Calculations on NiMnO₂ in R-3m, rhombohedral with DFT-HSE06 yield a computed lowest direct bandgap of 3.74 eV.

With DFT-r2SCAN, we obtain for La₅Mg₄Al in P4/m, tetragonal a ρ of 4.44 g/cm^3, a formation energy with respect to competing phases of 11 meV atom⁻¹, a cohesive energy of the solid of 3.19 eV atom⁻¹ and a density of states at the Fermi level of 0.99 per eV per atom.

Calculations on Re2P in Pnma with DFT-r2SCAN yield a ρ of 16.37 g/cm^3, a formation energy with respect to competing phases of -54 meV atom⁻¹, a cohesive energy of the solid of 6.46 eV atom⁻¹ and a density of states at the Fermi level of 0.42 per eV per atom. Measurements on it find a density of 16.4 g/cm³ (C23 type, X-ray density, X-ray powder diffraction).

Calculations on Li₂CuGe in F-43m, cubic with DFT-r2SCAN yield a ρ of 4.83 g/cm^3, a formation energy with respect to competing phases of -24 meV atom⁻¹, a cohesive energy of the solid of 3.06 eV atom⁻¹ and a density of states at the Fermi level of 0.25 per eV per atom.

Calculations on Ca₇Gd₂O₁₀ in R-3m, rhombohedral with DFT-r2SCAN yield a formation energy of -3.30 eV atom⁻¹.

Calculations on Sr₂NiRhO₆ in I4/m, tetragonal with DFT-r2SCAN yield a ρ of 6.06 g/cm^3, a formation energy with respect to competing phases of 61 meV atom⁻¹ and a cohesive energy of the solid of 4.91 eV atom⁻¹.

Calculations on BeH2 in I-43m with DFT-r2SCAN yield a computed lowest direct bandgap of 5.96 eV.

Calculations on CuInMo₂O₈ in C2/m, monoclinic with DFT-r2SCAN yield a formation energy of -1.83 eV atom⁻¹.